| Formula | Symmetry | Method | Energy of formation [eV per atom] |
|---|---|---|---|
| TlCaN | P4/nmm | DFT (r2SCAN) | -0.47 |
| TaSbO4 | Pna21 | hybrid DFT (HSE06) | -2.27 |
| LiRh7O12 | R3 | DFT (r2SCAN) | -0.99 |
| Rb4TeSe | P21/m | r2SCAN+rVV10 | -1.23 |
| BaPaW2N6 | P4/mmm | DFT (r2SCAN) | -1.14 |
| Ba3GaTe4Br | I4/mcm | DFT (PBEsol) | -1.45 |
| Rb(As4O6)(BF4) | F-43m | DFT (r2SCAN) | -1.93 |
| SrCa2Ni3Ir3 | P2 | DFT (r2SCAN) | -0.33 |